When the (110) LiGdHg₁₀Se₄S₈ surface [#1] is calculated with r2SCAN+rVV10, the γ_surf is 0.39 J/m2.
When the (107) Rh₃Cu₂Al₄ surface [#139] is calculated with r2SCAN, the γ_surf is 1.94 J/m2.
When the (101) Ba₃SrGe₂ surface [#11] is calculated with PBEsol (remark: perhaps lowered by a distortion), the γ_surf is 0.55 J/m2.
When the (011̄5) rhombohedral GeSe surface is calculated with r2SCAN+rVV10, the γ_surf is 0.34 J/m2.
When the (031) Pb₄Zr₃TiO₁₂ surface [#6] is calculated with r2SCAN, the γ_surf is 0.97 J/m2.
We ran r2SCAN on the (101̄1) Lu₃CuGeS₇ surface [#173] (remark: may be polar) and found that its γ_surf is 0.69 J/m2.
We ran r2SCAN on the (0001) LaTiTaO₆ surface [#149] (remark: perhaps lowered by a distortion) and found that its γ_surf is 1.06 J/m2.
When the (501̄) B₁₄As₃P₁₁ surface [#5] is calculated with r2SCAN+rVV10, the γ_surf is 2.18 J/m2.